Calculated properties

compound; space group; system; functional; remark; result
indium gallium oxide (amorphous, 1 In per 1 Ga); -; "In atom (bonded to 6 O; 3.52 Å from the defect) at an O vacancy (charge +2; the missing O was bonded to 1 In and 2 Ga; nearest metals Ga at 2.1 Å, In at 2.3 Å, Ga at 2.4 Å, Ga at 3.0 Å and In at 3.5 Å)"; HSE06 on r2SCAN geometries; "such values missed their lab check, which had only other elements; a learned potential made the glass"; ¹¹⁵In quadrupolar coupling constant C_Q 114 MHz
a-SiO2 (1 OH per 6 Si, Si36O75H6 supercell); -; reaction Si-O + H2S → Si-SH + H-O of one molecule with one Si-O bond, representative scissile bond of 1.61 Å, attacked Si center 4-fold coordinated by O, departing O 2-fold by Si with a bond angle of 156°; rev-vdW-DF2 on r2SCAN+rVV10 geometries; "not checked against measurements; the glass is a bond-switching model"; energy of the pre-reaction complex relative to the gas-phase molecule and the bare glass -0.13 eV
Ta; Im-3m, #229; randomly distributed substitutional Zr on Ta sites, c = 3.0/100 per lattice site, no phonons, direction-averaged; r2SCAN + Kubo-Greenwood on PBEsol geometries; spin-orbit coupling, which is left out, would probably raise it; "electrical resistivity in the T → 0 limit 3.0 micro-ohm cm; concentration-normalised residual resistivity of the defects 1.0 μΩ cm per % of sites"
AbbA BccB → AbbA CaaC sliding transition in GaSe-type Ga2SeTe bilayers with Se faces at the interface (Te-Ga-Ga-Se below, Se-Ga-Ga-Te above); -; stacking listed bottom to top, anions in uppercase; rev-vdW-DF2; "the same calculation in r2SCAN+rVV10 missed its lab check; sensitive to the choice of valence shells"; Frenkel–Kontorova soliton width for a shear wall 3.86 nm
C; Fd-3m, #227; vacancy-silicon pair (Vac_C–Si_C), charge -1, spin 1/2, about C2h symmetry, nucleus: C with 3 C at 1.51 to 1.54 Å and 1 Si at 1.98 Å, with the most spin, mean of 4 alike; r2SCAN on HSE06 geometries; in a test radical the isotropic part was over 25% off the all-electron value; "¹³C isotropic hyperfine parameter a_iso 69.2 MHz; ¹³C anisotropic hyperfine parameter b (A∥ = a + 2b) 18.2 MHz"
MgO; -; nitrogen-nitrogen pair (N_O–N_O), charge +3, spin 1/2, about C2v symmetry, nucleus: O with 6 Mg at 2.07 to 2.15 Å, 2.87 Å from the atom with the most spin, mean of 4 alike; r2SCAN on HSE06 geometries; in a test radical the isotropic part was over 25% off the all-electron value; "isotropic hyperfine parameter a for ¹⁷O -3.51 MHz; electron–nuclear dipolar coupling constant T for ¹⁷O (A∥ = A_iso + 2T) -1.46 MHz"
PtAl2; Fm-3m, #225; Ta impurity, rich limits from the elemental reference phases or the onset of spontaneous vacancy formation, neglecting secondary compound phases; optB86b-vdW on r2SCAN geometries; the same calculation in r2SCAN missed its lab check; "activation energy for Al-vacancy-mediated diffusion at equilibrium under Pt-rich conditions, referenced to the most stable site 2.22 eV; equilibrium activation energy Q for diffusion via Al vacancies in the Al-rich limit, measured from its lowest-energy site 3.54 eV"
AlH2(EtCp) adsorbed on Al/Ru-terminated RuAl(110); -; -; rev-vdW-DF2; "this method missed its lab check; an adsorbate's ring lies on the surface, and has nearly left its metal"; "adsorption energy E_ads (negative = bound) -4.43 eV; reaction energy of formation from solid aluminum, gaseous CH4 and gaseous H2 3.29 eV"
unpassivated Ge(100) reconstructed into asymmetric dimers with p(2×2) periodicity; -; band of the antisymmetric N-C stretch of CH3 bonded to N (one mode per cell) at the reacting site after the step SiMe3(NMe2) → SiMe3* + NMe2*, 1.3 nm² per periodic cell; GGA-PBEsol; "not checked against measurements; the product may have lower forms; rough, from few k-points"; integrated IR absorption intensity per cell, summed over both in-plane polarisations 180 km/mol
Hf(NH3)Br4(a) → Hf(NH2)Br4(a) + H(a) on HfN(100)-Hf/N; -; -; harmonic transition-state theory on r2SCAN+rVV10//rev-vdW-DF2; "the same calculation in rev-vdW-DF2 missed its lab check on barriers; a much lower path may exist"; "log₁₀ of the forward rate constant kf (s⁻¹) at 200 °C -5.0; log₁₀ of the forward rate constant kf (s⁻¹) at 300 °C -2.0; log₁₀ of the forward rate constant kf (s⁻¹) at 400 °C 0.1; log10 of the reverse reaction rate per site in s⁻¹ at unit coverages and 300 °C -9.6"
bare β-Si3N4(0001); -; intact adsorbed Si2Cl6, coverage 0.67 per nm²; r2SCAN on r2SCAN+rVV10 geometries; "the surface is metastable, as it has a lower form; partly dissociated, with a bond stretched by over 18%; at best metastable, as a reacted form is lower"; change in the vacuum energy level from the adsorbate-free to the adsorbate-covered surface 0.32 eV
bixbyite In2O3; Ia-3, #206; zinc-nitrogen pair (Zn_In–N_O), charge +2, spin 1, on the In site with 6 O at a mean 2.19 Å, about C1 symmetry, nucleus: O with 1 N at 1.26 Å, 1.26 Å from the atom with the most spin; r2SCAN on HSE06 geometries; in a test radical the isotropic part was over 25% off the all-electron value; "isotropic hyperfine parameter a for ¹⁷O -40.1 MHz; electron–nuclear dipolar coupling constant T for ¹⁷O (A∥ = A_iso + 2T) 25.8 MHz"